DFT results

Formula, Case, Functional, Remark, Arrhenius activation energy of the reaction from the adsorbed state at 250 °C [eV], log10(k/s⁻¹) from the adsorbed state at 250 °C, log10(k_rev/s⁻¹) at 250 °C, log10 of the reaction probability per surface collision at 250 °C
"methylated amorphous SiO2 (a model of SiOCH), with 2.8 Si-CH3 and 1.4 OH per nm², carrying the product of Mo(CO)6 → Mo(CO)5* + CO", "reaction Mo(CO)5* + H2 → Mo(CO)5(H2) (which leaves the surface), 1.45 nm² slab cell, gas phase at 10 Pa", transition-state theory on ωB97M-V//r2SCAN+rVV10, not checked against measurements; one patch of a glass that a learned potential made; the slab may have a lower form, 0.49, 7.1, 8.9, -5.3